| Compound | System | Functional | Remark | Result |
|---|---|---|---|---|
| homogeneous gas reaction NbCl5 + H → NbCl4 + HCl (abstraction by H) | - | transition-state theory with Eckart tunneling on CCSD(T)//ωB97X-D3(BJ) | not checked against measurements; its basis overbinds saddles with such heavy atoms, so the barrier is probably too low | log₁₀ of the rate coefficient in cm³ molecule⁻¹ s⁻¹ at 100 °C in the high-pressure limit -12.3; log₁₀ of the rate coefficient in cm³ molecule⁻¹ s⁻¹ at 200 °C in the high-pressure limit -11.8; log₁₀ of the rate coefficient in cm³ molecule⁻¹ s⁻¹ at 300 °C in the high-pressure limit -11.4; log₁₀ of the rate coefficient in cm³ molecule⁻¹ s⁻¹ at 400 °C in the high-pressure limit -11.1 |
| monoclinic HfO2 | hydrogen–nitrogen complex (H_i–N_i), μ_tot(q = 0) = 0 μB, μ_tot(q = -1) = 1 μB | HSE06 | one charge is never the lowest (negative U); the host also self-traps holes; from an extrapolated curve; such barriers missed their lab check, and real ones can be far lower | hole capture barrier from Marcus theory (initial charge state -1) 0.03 eV |
| amorphous In-Ga-Zn-O (In:Ga:Zn = 5:1:6) | Zn atom (bonded to 4 O; 2.41 Å from the defect) at an O vacancy holding two H (charge +2; as one H on metal and a hydroxyl; the missing O was bonded to 2 In and 1 Ga; nearest metals Ga at 1.7 Å, In at 2.1 Å, Zn at 3.2 Å, In at 3.3 Å and Zn at 3.4 Å) | HSE06 on r2SCAN geometries | such values missed their lab check; a learned potential made the glass | electric quadrupole interaction constant C_Q(⁶⁷Zn) 24.4 MHz |
| O-deficient orthorhombic Pca2_1 HfO2 with uncompensated vacancies on 3.12% of the O sites | +2% biaxially strained single-domain (001) film, Hf32O62 cell, axes 1 and 3 along the long axis and the fluorite-referenced polarization, respectively | r2SCAN+rVV10 | not checked against measurements | d33,f (clamped film, out-of-plane) -6.61 pm/V |
| bare tungsten(110) | reaction [C2H5O]* + HfCl4 → Cl* + [C2H5O]HfCl3 at a full inhibitor layer of ethanol (bound by EtOH → C2H5O* + ½ H2; 6.7 per nm²), less one molecule per cell,, 1.48 nm² surface unit cell, gas-phase pressure of 10 Pa | transition-state theory on r2SCAN+rVV10 | not checked against measurements; from a constrained structure, not a true saddle; the reference layer relaxed to a lower form; the separated products may be too high; the top may be a constrained point on the way into the layer; with estimated vibrations | log10 of the site-normalized net reaction rate in s⁻¹ at 150 °C, with competing channels neglected -8.9; log10 of the site-normalized net reaction rate in s⁻¹ at 250 °C, with competing channels neglected -7.4; log10 of the site-normalized net reaction rate in s⁻¹ at 350 °C, with competing channels neglected -6.3 |
| an antiparallel bilayer of PtSe2 in AbC CbA stacking | at -2% biaxial strain, sites lettered from the bottom, anions in capitals | LDA | not checked against measurements | stacking energy with respect to AbC AcB 120.52 meV per unit cell; d_int (distance between the layers' facing atomic planes) 3.729 angstrom |
| densified non-crystalline SiO2 | reaction Si-O + HF → Si-F + H-O of one molecule with one Si-O bond, one bond chosen as representative, 1.63 Å long, coordination 4 O at the attacked Si and 2 Si at the leaving O, angle at that O 131° | PBE0-D3(BJ) on r2SCAN+rVV10 geometries | the same calculation in r2SCAN+rVV10 missed its lab check on reaction energies; the glass is a bond-switching model | product-state energy with the free molecule plus empty glass as the zero of energy (negative = more stable) 0.49 eV |
| amorphous In-Ga-Zn-O (In:Ga:Zn = 2:3:1) | O atom (bonded to 1 In and 2 Ga at 1.81 to 2.12 Å), quenched sample no. 1, free of defects | LAK on r2SCAN geometries | such values missed their lab check; a learned potential made the glass | nuclear quadrupole coupling constant C_Q of ¹⁷O 4.55 MHz |
| the reaction CH3C(C)C* → CH3CC* + C* on Ru(0001) | - | optB88-vdW//rev-vdW-DF2 | the same calculation in rev-vdW-DF2 missed its lab check | activation energy from the adsorbed reactant 0.82 eV |
| amorphous In-Ga-Zn-O (In:Ga:Zn = 1:1:2) | Ga atom (neighbours O at 1.85, 1.86 and 1.86 Å; H at 1.58 Å; nearest metal Zn at 2.89 Å; 1.58 Å from the defect) at interstitial H (charge -1; as H on metal; nearest metals Ga at 1.6 Å, Zn at 2.1 Å, Zn at 3.0 Å, In at 3.2 Å and Zn at 3.3 Å) | r2SCAN ΔSCF | not checked against measurements; a learned potential made the glass; usually not the lowest form at this charge; includes a lasting rearrangement of the glass; without the cell's charged background, about 0.2 eV higher per unit of positive charge | Ga 2p chemical shift in binding energy, referenced to the average of all Ga sites in the defect-free film -0.18 eV |
| amorphous Ga-Zn mixed oxide with a molar Ga-to-Zn ratio of 1:1 | Ga atom (neighbours O at 1.81, 1.81, 1.86 and 1.92 Å; nearest metal Zn at 2.95 Å; 4.54 Å from the defect) at an O vacancy (charge +1; the missing O was bonded to 2 Ga and 1 Zn; nearest metals Ga at 1.7 Å, Ga at 1.9 Å, Zn at 2.6 Å, Zn at 2.8 Å and Ga at 3.3 Å) | r²SCAN | not checked against measurements; a learned potential made the glass; it may ionize in a larger cell; this method's Ga and In couplings were 30 to 70% too small in two measured radicals; the isotropic part lacks core polarization; this form is never the stable one in HSE06 | isotropic hyperfine parameter for ⁶⁹Ga 95.0 MHz; ⁶⁹Ga principal HFCC (smallest in magnitude) 91.0 MHz; ⁶⁹Ga hyperfine coupling Ayy (intermediate-magnitude principal value) 92.0 MHz; principal ⁶⁹Ga HFCC (largest in magnitude) 103 MHz |
| elementary step *AlH → *Al + *H on Co(0001) | - | harmonic transition-state theory on r2SCAN+rVV10//rev-vdW-DF2 | the same calculation in rev-vdW-DF2 missed its lab check on barriers; the saddle is mainly another motion than the bond's breaking | 200 °C forward rate constant, log10(k/s⁻¹) 5.5; 300 °C forward rate constant, log10(k/s⁻¹) 6.8; 400 °C forward rate constant, log10(k/s⁻¹) 7.7; 300 °C reverse rate constant per site at unit coverages, log10(k/s⁻¹) 7.8 |